BeZnSn2As4 (I-4), (100) surface, 14.3 Å film by DFT-r2SCAN → CBM depth below vacuum 3.89 eV
V3Ti3C5N (P4/mmm), O incorporated on the C sublattice (O_C) (site 3 of 3), 1 in 20 by PBEsol+DMFT → largest long-lived d-shell local moment in the paramagnetic state 0.665 μ_B, maximum short-time (τ = 0) d-shell moment 1.839 μ_B
In2CoZr3Hf3 (P-62m) by DFT-r2SCAN → formation energy from the elements -0.25 eV per atom
Al3CuFe2, (110) surface slab, about 8 Å thick by DFT-HSE06 → net spin moment 0.81 Bohr magnetons per atom
M-carbon (C) (C2/m), neutral vacancy (V_C) (site 4 of 4), 32-atom cell, from the pure elements by AIREBO (force field) → formation energy 5.90 eV
MgCd2Zn2Se5 (R3m), (11-20) surface, 8.3 Å film by BLYP → calculated minimum direct band gap 1.904 eV
Pb2NaCsBr6 (R3), neutral interstitial Li atom (Li_i), 30-atom cell, from the pure elements by DFT-PBEsol → formation energy -0.36 eV
Mo3BaSe3 (P63/m) by DFT-r2SCAN → electronic DOS in a window of about ±0.4 eV centered on the Fermi energy 0.408 states/eV per atom
Pd2Si (P31m), Cd substituting for Pd (11-fold site), 1 in 18 by DFT (LDA) → electronic DOS in a window of about ±0.4 eV centered on the Fermi energy 0.168 states/eV per atom
VSc2C2(010) (C2/c), 19.3 Å film by DFT-HSE06 (remark: doubtful: it includes the strain energy of another functional's geometry) → specific surface energy 2.26 J/m^2
ScCaB4 (P6/mmm), Zr incorporated on the Sc sublattice (Zr_Sc), 1 in 4 by DFT-r2SCAN → electronic DOS in a window of about ±0.4 eV centered on the Fermi energy 0.226 states/eV per atom
Al3NiCoIrZr3 (P3), neutral antisite Ir on the Al sublattice (Ir_Al), 27-atom cell, from the pure elements by PET-OMAD-S (machine-learned potential) → formation energy 0.31 eV